DFT results

Crystal & Symmetry & Theory & Result \\
\hline
LuZnPO & R$\bar{3}$m & MACE-MPA-0+D3(BJ) (machine-learned potential) & elastic modulus C$_{44}$ 48.09 GPa; ν$_{VRH}$ 0.296; longitudinal sound velocity v$_{l}$ (polycrystalline) 5.065 km/s; S-wave velocity of the polycrystalline material 2.724 km/s; Debye temperature from elastic constants 363.0 K \\
SrHN & I4mm & PET-OMAD-S+D3(BJ) (machine-learned potential) & elastic modulus C$_{44}$ 10.81 GPa; ν$_{VRH}$ 0.301 \\